Computed values

Calculations on ZrHf$_{2}$Al$_{4}$ (I4/mmm) with r2SCAN meta-GGA yield a near-Fermi-level density of states (DOS, window half-width ≈ 0.2 eV) of 0.535 states/eV per atom.

With GGA-PBEsol, we obtain for In5SbAs4 (I4/mmm) (at 1 GPa) a near-Fermi-level density of states (DOS, window half-width ≈ 0.2 eV) of 0.540 states/eV per atom.